DFT results

| Compound | Method | Remark | Free-atom-referenced adsorption energy once the atom has entered or restructured the surface [eV] |
|---|---|---|---|
| one adsorbed Os atom on the bare (110) surface of InAs | r2SCAN+rVV10 | this method missed its lab check on metal adatoms; one such structure, met by chance | -5.035 |
| a single W adatom on one layer of pseudomorphic Ir on Cu(111) | r2SCAN+rVV10 | this method missed its lab check on metal adatoms; the added element's arrangement is assumed; one such structure, met by chance | -6.752 |